Calculated properties

With r²SCAN, we obtain for a Zn atom (bonded to 5 O and 1 H; to 4 O without the defect; 2.13 Å from the defect) at an O vacancy with one H 4.0 Å away (charge -1; as H on metal; the missing O was bonded to 4 Zn; the metals nearest to the vacant site are In at 1.9 Å, Zn at 2.0 Å, Zn at 2.0 Å, Zn at 2.0 Å and In at 3.2 Å) in a-InZnO (In:Zn = 1:5) (remark: not checked against measurements; a learned potential made the glass; it may ionize in a larger cell; metals trap two of the electrons, and in HSE06 such forms are almost never as stable as charge +1; without the cell's charged background, about 0.2 eV higher per unit of positive charge; with the core hole its sign may differ) an initial-state Zn 1s core-level shift (CLS) from the mean Zn binding energy in the defect-free film of -0.10 eV and a defect-induced initial-state shift in the Zn 1s binding energy of the same atom of -0.04 eV. Calculations on a Zn atom (bonded to 4 O; 3.59 Å from the defect) at an O vacancy holding one H (charge +1; as H on metal; the missing O was bonded to 2 Ga and 1 Zn; nearest metals Ga at 1.8 Å, Zn at 2.0 Å, Ga at 3.1 Å, Ga at 3.5 Å and Zn at 3.6 Å) in a-GaZnO (Ga:Zn = 1:1) with r²SCAN (remark: not checked against measurements; a learned potential made the glass; without the cell's charged background, about 0.2 eV higher per unit of positive charge; with the core hole its sign may differ) yield an initial-state Zn 1s core-level shift (CLS) from the mean Zn binding energy in the defect-free film of 0.66 eV and a defect-induced initial-state shift in the Zn 1s binding energy of the same atom of 0.17 eV. Calculations on a Zn atom (bonded to 4 O; 2.41 Å from the defect) at an O vacancy (charge +2; the missing O was bonded to 1 In and 3 Zn; nearest metals Zn at 2.2 Å, Zn at 2.4 Å, Zn at 2.4 Å, In at 2.6 Å and Zn at 3.1 Å) in a-InZnO (In:Zn = 1:3) with r²SCAN (remark: not checked against measurements; a learned potential made the glass; without the cell's charged background, about 0.2 eV higher per unit of positive charge; with the core hole its sign may differ) yield an initial-state Zn 1s core-level shift (CLS) from the mean Zn binding energy in the defect-free film of 0.67 eV and a defect-induced initial-state shift in the Zn 1s binding energy of the same atom of 0.67 eV. With r²SCAN, we obtain for a Zn atom (bonded to 4 O; 3.16 Å from the defect) at interstitial H (charge +1; as a hydroxyl; nearest metals Zn at 2.4 Å, Zn at 2.5 Å, Zn at 2.5 Å, In at 2.8 Å and Zn at 2.9 Å) in a-InZnO (In:Zn = 2:1) (remark: not checked against measurements; a learned potential made the glass; without the cell's charged background, about 0.2 eV higher per unit of positive charge; with the core hole its sign may differ) an initial-state Zn 1s core-level shift (CLS) from the mean Zn binding energy in the defect-free film of 0.41 eV and a defect-induced initial-state shift in the Zn 1s binding energy of the same atom of 0.07 eV. Calculations on a Zn atom (bonded to 4 O; 3.57 Å from the defect) at interstitial H (charge -1; as H on metal; nearest metals Zn at 1.7 Å, Zn at 1.8 Å, Zn at 2.9 Å, Zn at 2.9 Å and In at 3.1 Å) in amorphous In-Ga-Zn oxide (In:Ga:Zn = 5:1:6) with r²SCAN (remark: not checked against measurements; a learned potential made the glass; usually not the lowest form at this charge; without the cell's charged background, about 0.2 eV higher per unit of positive charge; with the core hole its sign may differ) yield an initial-state Zn 1s core-level shift (CLS) from the mean Zn binding energy in the defect-free film of -0.05 eV and a defect-induced initial-state shift in the Zn 1s binding energy of the same atom of -0.01 eV. With r²SCAN, we obtain for a Zn atom (bonded to 4 O; 2.11 Å from the defect) at an O vacancy (charge +2; the missing O was bonded to 1 In, 1 Ga and 2 Zn; nearest metals Zn at 2.1 Å, Zn at 2.3 Å, Ga at 2.3 Å, In at 2.6 Å and Ga at 2.9 Å) in amorphous In-Ga-Zn oxide (In:Ga:Zn = 1:1:4) (remark: not checked against measurements; a learned potential made the glass; without the cell's charged background, about 0.2 eV higher per unit of positive charge; with the core hole its sign may differ) an initial-state Zn 1s core-level shift (CLS) from the mean Zn binding energy in the defect-free film of 0.92 eV and a defect-induced initial-state shift in the Zn 1s binding energy of the same atom of 0.49 eV. With r²SCAN, we obtain for a Zn atom (bonded to 4 O; 3.48 Å from the defect) at an O vacancy (charge 0; the missing O was bonded to 1 Ga and 2 Zn; nearest metals Ga at 1.5 Å, Zn at 1.5 Å, Zn at 2.1 Å, Ga at 3.2 Å and Zn at 3.4 Å) in amorphous Ga-Zn oxide (Ga:Zn = 1:2) (remark: not checked against measurements; a learned potential made the glass; with the core hole its sign may differ) an initial-state Zn 1s core-level shift (CLS) from the mean Zn binding energy in the defect-free film of 0.03 eV and a defect-induced initial-state shift in the Zn 1s binding energy of the same atom of 0.05 eV. With r²SCAN, we obtain for a Zn atom (bonded to 4 O; 2.56 Å from the defect) at interstitial H (charge -1; as a hydroxyl; nearest metals Zn at 2.3 Å, Zn at 2.4 Å, Zn at 2.6 Å, Ga at 2.6 Å and Zn at 2.6 Å) in amorphous Ga-Zn oxide (Ga:Zn = 1:5) (remark: not checked against measurements; a learned potential made the glass; metals trap two of the electrons, and in HSE06 such forms are almost never as stable as charge +1; includes a lasting rearrangement of the glass; without the cell's charged background, about 0.2 eV higher per unit of positive charge; with the core hole its sign may differ) an initial-state Zn 1s core-level shift (CLS) from the mean Zn binding energy in the defect-free film of -0.22 eV and a defect-induced initial-state shift in the Zn 1s binding energy of the same atom of -0.58 eV. With r²SCAN, we obtain for a Zn atom (bonded to 4 O; 3.39 Å from the defect) at an O vacancy with one H 2.9 Å away (charge -1; as H on metal; the missing O was bonded to 1 Ga and 3 Zn; the metals nearest to the vacant site are Zn at 1.7 Å, Ga at 1.7 Å, Zn at 1.7 Å, Zn at 2.6 Å and Zn at 2.9 Å) in amorphous InGaZnO_x (In/Ga/Zn molar ratio 1/3/6) (remark: not checked against measurements; a learned potential made the glass; metals trap two of the electrons, and in HSE06 such forms are almost never as stable as charge +1; without the cell's charged background, about 0.2 eV higher per unit of positive charge; with the core hole its sign may differ) an initial-state Zn 1s core-level shift (CLS) from the mean Zn binding energy in the defect-free film of 0.02 eV and a defect-induced initial-state shift in the Zn 1s binding energy of the same atom of -0.01 eV. With r²SCAN, we obtain for a Zn atom (bonded to 4 O; 2.88 Å from the defect) at interstitial H (charge -1; as H on metal; nearest metals Zn at 1.6 Å, In at 1.8 Å, Zn at 2.4 Å, Zn at 2.9 Å and Zn at 3.1 Å) in a-InZnO (In:Zn = 1:2) (remark: not checked against measurements; a learned potential made the glass; usually not the lowest form at this charge; without the cell's charged background, about 0.2 eV higher per unit of positive charge; with the core hole its sign may differ) an initial-state Zn 1s core-level shift (CLS) from the mean Zn binding energy in the defect-free film of 0.08 eV and a defect-induced initial-state shift in the Zn 1s binding energy of the same atom of -0.07 eV. Calculations on a Zn atom (bonded to 4 O; 2.30 Å from the defect) at interstitial H (charge -1; as a hydroxyl; nearest metals Zn at 2.3 Å, In at 2.5 Å, Zn at 2.5 Å, Zn at 2.7 Å and In at 3.0 Å) in a-InZnO (In:Zn = 1:1) with r²SCAN (remark: not checked against measurements; a learned potential made the glass; it may ionize in a larger cell; metals trap two of the electrons, and in HSE06 such forms are almost never as stable as charge +1; includes a lasting rearrangement of the glass; without the cell's charged background, about 0.2 eV higher per unit of positive charge; with the core hole its sign may differ) yield an initial-state Zn 1s core-level shift (CLS) from the mean Zn binding energy in the defect-free film of 0.19 eV and a defect-induced initial-state shift in the Zn 1s binding energy of the same atom of 0.17 eV. Calculations on a Zn atom (neighbours O at 1.99, 1.99, 2.01 and 2.08 Å; nearest metal Ga at 2.80 Å; 2.92 Å from the defect) at interstitial H (charge +1; as a hydroxyl; nearest metals Ga at 2.5 Å, Ga at 2.5 Å, Zn at 2.9 Å, In at 3.0 Å and In at 4.0 Å) in amorphous InGaZnO_x (In/Ga/Zn molar ratio 1/2/1) with r²SCAN (remark: not checked against measurements; a learned potential made the glass; includes a lasting rearrangement of the glass; without the cell's charged background, about 0.2 eV higher per unit of positive charge; with the core hole its sign may differ) yield an initial-state Zn 1s core-level shift (CLS) from the mean Zn binding energy in the defect-free film of 0.42 eV and a defect-induced initial-state shift in the Zn 1s binding energy of the same atom of 0.33 eV. With r²SCAN, we obtain for a Zn atom (bonded to 4 O; 2.52 Å from the defect) at an O vacancy with one H 2.2 Å away (charge -1; as H on metal; the missing O was bonded to 2 Ga and 1 Zn; the metals nearest to the vacant site are Ga at 1.6 Å, Ga at 1.6 Å, Zn at 2.1 Å, Ga at 3.2 Å and Zn at 3.4 Å) in InGaZnO4 quenched into the amorphous state at 3 K ps⁻¹ (remark: not checked against measurements; a learned potential made the glass; metals trap two of the electrons, and in HSE06 such forms are almost never as stable as charge +1; without the cell's charged background, about 0.2 eV higher per unit of positive charge; with the core hole its sign may differ) an initial-state Zn 1s core-level shift (CLS) from the mean Zn binding energy in the defect-free film of 0.19 eV and a defect-induced initial-state shift in the Zn 1s binding energy of the same atom of -0.12 eV. Calculations on a Zn atom (bonded to 4 O; 2.24 Å from the defect) at two interstitial H from a split H2 (charge 0; as one H on metal and a hydroxyl; the metals nearest to either H are Zn at 1.7 Å, Zn at 1.8 Å, Zn at 2.2 Å, In at 2.6 Å and In at 2.8 Å) in amorphous InGaZnO_x (In/Ga/Zn molar ratio 2/1/3) with r²SCAN (remark: not checked against measurements; a learned potential made the glass; with the core hole its sign may differ) yield an initial-state Zn 1s core-level shift (CLS) from the mean Zn binding energy in the defect-free film of -0.02 eV and a defect-induced initial-state shift in the Zn 1s binding energy of the same atom of 0.23 eV. Calculations on a Zn atom (bonded to 4 O; 3.43 Å from the defect) at an O vacancy with one H 3.1 Å away (charge -1; as H on metal; the missing O was bonded to 2 Ga and 1 Zn; the metals nearest to the vacant site are In at 1.8 Å, Zn at 2.1 Å, Ga at 2.7 Å, In at 3.0 Å and Ga at 3.1 Å) in amorphous InGaZnO_x (In/Ga/Zn molar ratio 1/1/2) with r²SCAN (remark: not checked against measurements; a learned potential made the glass; it may ionize in a larger cell; metals trap two of the electrons, and in HSE06 such forms are almost never as stable as charge +1; without the cell's charged background, about 0.2 eV higher per unit of positive charge; with the core hole its sign may differ) yield an initial-state Zn 1s core-level shift (CLS) from the mean Zn binding energy in the defect-free film of -0.41 eV and a defect-induced initial-state shift in the Zn 1s binding energy of the same atom of 0.11 eV. With r²SCAN, we obtain for a Zn atom (bonded to 4 O; 3.32 Å from the defect) at an O vacancy with one H 3.4 Å away (charge +1; as H on metal; the missing O was bonded to 2 Ga and 1 Zn; the metals nearest to the vacant site are Ga at 1.7 Å, Ga at 2.0 Å, Zn at 2.1 Å, Ga at 3.3 Å and Zn at 3.4 Å) in a-GaZnO (Ga:Zn = 2:1) (remark: not checked against measurements; a learned potential made the glass; without the cell's charged background, about 0.2 eV higher per unit of positive charge; with the core hole its sign may differ) an initial-state Zn 1s core-level shift (CLS) from the mean Zn binding energy in the defect-free film of -0.26 eV and a defect-induced initial-state shift in the Zn 1s binding energy of the same atom of -0.04 eV. With r²SCAN, we obtain for a Zn atom (bonded to 4 O; 3.13 Å from the defect) at interstitial H (charge -1; as a hydroxyl; nearest metals Zn at 2.4 Å, Zn at 2.5 Å, In at 2.7 Å, In at 3.0 Å and Zn at 3.1 Å) in amorphous InGaZnO_x (In/Ga/Zn molar ratio 5/1/3) (remark: not checked against measurements; a learned potential made the glass; it may ionize in a larger cell; metals trap two of the electrons, and in HSE06 such forms are almost never as stable as charge +1; without the cell's charged background, about 0.2 eV higher per unit of positive charge; with the core hole its sign may differ) an initial-state Zn 1s core-level shift (CLS) from the mean Zn binding energy in the defect-free film of -0.45 eV and a defect-induced initial-state shift in the Zn 1s binding energy of the same atom of -0.33 eV. With r²SCAN, we obtain for a Zn atom (bonded to 4 O; 3.17 Å from the defect) at interstitial H (charge -1; as H on metal; nearest metals Zn at 1.8 Å, In at 1.8 Å, Zn at 3.2 Å, Ga at 3.4 Å and Ga at 3.7 Å) in amorphous InGaZnO_x (In/Ga/Zn molar ratio 4/1/1) (remark: not checked against measurements; a learned potential made the glass; usually not the lowest form at this charge; includes a lasting rearrangement of the glass; without the cell's charged background, about 0.2 eV higher per unit of positive charge; with the core hole its sign may differ) an initial-state Zn 1s core-level shift (CLS) from the mean Zn binding energy in the defect-free film of -0.02 eV and a defect-induced initial-state shift in the Zn 1s binding energy of the same atom of 0.18 eV. With r²SCAN, we obtain for a Zn atom (bonded to 4 O; 3.73 Å from the defect) at an O vacancy (charge +2; the missing O was bonded to 3 Ga and 1 Zn; nearest metals Ga at 1.9 Å, Ga at 2.3 Å, Zn at 2.5 Å, Ga at 2.8 Å and Ga at 3.0 Å) in a-GaZnO (Ga:Zn = 5:1) (remark: not checked against measurements; a learned potential made the glass; includes a lasting rearrangement of the glass; without the cell's charged background, about 0.2 eV higher per unit of positive charge; with the core hole its sign may differ) an initial-state Zn 1s core-level shift (CLS) from the mean Zn binding energy in the defect-free film of 0.17 eV and a defect-induced initial-state shift in the Zn 1s binding energy of the same atom of -0.05 eV. With r²SCAN, we obtain for a Zn atom (bonded to 4 O; 3.44 Å from the defect) at an O vacancy with one H 3.1 Å away (charge -1; as H on metal; the missing O was bonded to 1 Ga and 2 Zn; the metals nearest to the vacant site are Zn at 1.6 Å, Ga at 1.6 Å, Zn at 2.2 Å, Zn at 2.6 Å and In at 3.3 Å) in amorphous InGaZnO_x (In/Ga/Zn molar ratio 2/1/1) (remark: not checked against measurements; a learned potential made the glass; the structure isn't a minimum in HSE06; it may ionize in a larger cell; metals trap two of the electrons, and in HSE06 such forms are almost never as stable as charge +1; without the cell's charged background, about 0.2 eV higher per unit of positive charge; with the core hole its sign may differ) an initial-state Zn 1s core-level shift (CLS) from the mean Zn binding energy in the defect-free film of -0.33 eV and a defect-induced initial-state shift in the Zn 1s binding energy of the same atom of 0.03 eV. Calculations on a Zn atom (bonded to 4 O; 2.36 Å from the defect) at interstitial H (charge +1; as a hydroxyl; nearest metals Zn at 2.4 Å, In at 2.6 Å, In at 2.7 Å, In at 3.0 Å and In at 3.1 Å) in a-InZnO (In:Zn = 5:1) with r²SCAN (remark: not checked against measurements; a learned potential made the glass; without the cell's charged background, about 0.2 eV higher per unit of positive charge; with the core hole its sign may differ) yield an initial-state Zn 1s core-level shift (CLS) from the mean Zn binding energy in the defect-free film of -0.14 eV and a defect-induced initial-state shift in the Zn 1s binding energy of the same atom of 0.02 eV. With r²SCAN, we obtain for a Zn atom (bonded to 4 O; 3.78 Å from the defect) at an O vacancy (charge +2; the missing O was bonded to 2 In and 1 Ga; nearest metals Ga at 2.3 Å, In at 2.5 Å, In at 2.6 Å, Zn at 2.9 Å and In at 3.1 Å) in amorphous In-Ga-Zn oxide (In:Ga:Zn = 3:2:1) (remark: not checked against measurements; a learned potential made the glass; without the cell's charged background, about 0.2 eV higher per unit of positive charge; with the core hole its sign may differ) an initial-state Zn 1s core-level shift (CLS) from the mean Zn binding energy in the defect-free film of 0.27 eV and a defect-induced initial-state shift in the Zn 1s binding energy of the same atom of 0.05 eV. With r²SCAN, we obtain for a Zn atom (bonded to 4 O; 3.02 Å from the defect) at interstitial H (charge -1; as a hydroxyl; nearest metals In at 2.7 Å, Zn at 2.7 Å, Zn at 2.7 Å, Ga at 2.9 Å and Zn at 3.0 Å) in amorphous In-Ga-Zn oxide (In:Ga:Zn = 2:1:2) (remark: not checked against measurements; a learned potential made the glass; metals trap two of the electrons, and in HSE06 such forms are almost never as stable as charge +1; includes a lasting rearrangement of the glass; without the cell's charged background, about 0.2 eV higher per unit of positive charge; with the core hole its sign may differ) an initial-state Zn 1s core-level shift (CLS) from the mean Zn binding energy in the defect-free film of -0.08 eV and a defect-induced initial-state shift in the Zn 1s binding energy of the same atom of 0.14 eV.